First-principles data

Formula	Case	Theory	Remark	Binding energy Eb of the oxygen 1s level with respect to the vacuum level of the surface without adsorbates (calibrated to one measured line) [eV]	O 1s chemical shift referenced to the substrate's own O 1s line [eV]
α-cristobalite SiO2(101) with 4.9 single silanols per nm²	surface O atom (bonded to Si, and to Zr of the adsorbate; 0.3 Å below the adsorbate-free surface's top heavy atom) beside the adsorbed product of the step O-SiMe3* + ZrCl4 → O-ZrCl3* + SiMe3Cl (earlier: SiMe3(NMe2) binds at O-H and loses NMe2 as HNMe2), coverage 0.61 per nm²	PBEsol ΔSCF on r2SCAN+rVV10 geometries	its lab check passed, but had no case like this; the product may have lower forms	537.25	-0.69